Task: estimate the GGA-PBEsol result for interstitial Ni in alpha-Al2O3 (R-3c) (neutral).
Answer: distance from Ni to O (the nearest O) 1.83 Å, stretching force constant between Ni and O (the nearest O) 15.9 eV/Å², distance from Ni to O (the 2nd nearest O) 1.84 Å, stretching force constant between Ni and O (the 2nd nearest O) 15.0 eV/Å², distance from Ni to Al (the nearest Al) 2.16 Å and stretching force constant between Ni and Al (the nearest Al) 10.6 eV/Å²